Simulation summary

Calculations on triclinic Sr₈Ti₅Re₃O₂₄ [P-1] with r²SCAN+U yield a magnetization allowing for noncollinear spins of 0.02 T and a resultant moment per magnetic site with spin orientations relaxed of 0.27 μB.
With r2SCAN meta-GGA, we obtain for orthorhombic Sr₂OTe [Cmcm] a V/N of 28.5 Å³/atom.